Computed values

r2SCAN meta-GGA gives Nb3RhC (Cmcm) a shear modulus of 82.9 GPa, a Young's modulus of 222 GPa, a Poisson ratio of 0.34, a density of 8.77 g/cm³, a hydrostatic bulk modulus of 230 GPa and a universal anisotropy index of 0.48.
r2SCAN+U predicts that double perovskite RuNiY$_2$O$_6$ has a bulk over shear modulus of 2.62, a longitudinal sound speed of 6.70 km/s, a transverse sound speed of 3.37 km/s, a mean sound speed of 3.78 km/s, a Debye temperature of 502 K and a minimum lattice thermal conductivity of 1.5 W/(m K).